DFT results

r²SCAN shifted to the HSE06 gap run on Ba1 Mg1 O7 Si2 Sr1 (space group P2_1, No. 4) finished: direct absorption edge (α = 1 μm⁻¹) = 6.82 eV, computed absorption threshold measured from the band-gap energy = 0.52 eV, direct absorption edge (α = 10 μm⁻¹) = 7.56 eV, coefficient of direct absorption for 589 nm light = 0.00 per μm, photovoltaic efficiency limit of a 0.5 μm film from direct optical transitions = 0.0 %
r²SCAN+rVV10 shifted to the HSE06 gap run on Cl5 Pu1 Rb2 (space group Pnma, No. 62) finished: direct absorption edge (α = 1 μm⁻¹) = 3.55 eV, computed absorption threshold measured from the band-gap energy = 0.07 eV, direct absorption edge (α = 10 μm⁻¹) = 6.12 eV, coefficient of direct absorption for 589 nm light = 0.00 per μm, photovoltaic efficiency limit of a 0.5 μm film from direct optical transitions = 0.8 %
r²SCAN+rVV10 shifted to the HSE06 gap run on C9H12ClN3O4 (space group P-1, No. 2) finished: direct absorption edge (α = 1 μm⁻¹) = 3.39 eV, computed absorption threshold measured from the band-gap energy = 0.15 eV, direct absorption edge (α = 10 μm⁻¹) = 3.43 eV, coefficient of direct absorption for 589 nm light = 0.00 per μm, photovoltaic efficiency limit of a 0.5 μm film from direct optical transitions = 1.7 %
r²SCAN+rVV10 shifted to the HSE06 gap run on As2 O6 Sn1 Tl2 (space group P-3m1, No. 164) finished: direct absorption edge (α = 1 μm⁻¹) = 3.44 eV, computed absorption threshold measured from the band-gap energy = 0.05 eV, direct absorption edge (α = 10 μm⁻¹) = 4.07 eV, coefficient of direct absorption for 589 nm light = 0.00 per μm, photovoltaic efficiency limit of a 0.5 μm film from direct optical transitions = 1.5 %